{"formula": "BaPtZnGe2", "sg": "I-4m2, tetragonal", "xc": "DFT (r2SCAN)", "interband ε2 (3 eV)": 12, "interband ε2 (5 eV)": 6.8}
{"formula": "Zr6Ir5Pd", "sg": "P2/m, monoclinic", "xc": "DFT (r2SCAN)", "interband ε2 (0.5 eV)": 89, "interband ε2 (0.75 eV)": 57, "interband ε2 (1 eV)": 35, "interband ε2 (1.25 eV)": 24, "interband ε2 (1.5 eV)": 20, "interband ε2 (2 eV)": 13}